PET-OMAD-S+D3(BJ) (machine-learned potential) gives elpasolite cesium sodium indium chloride (-0.8% (001) biaxial strain) an energy difference ΔE with respect to the unstrained lattice of 0.654 meV atom⁻¹ and an average in-plane stress (tensile positive) of -0.493 GPa. PBE+D3(BJ) gives Hf3Te4 (R-3m) (-1.5% biaxial strain in the (0001) plane) a strain along the (0001) plane normal of 0.803 %.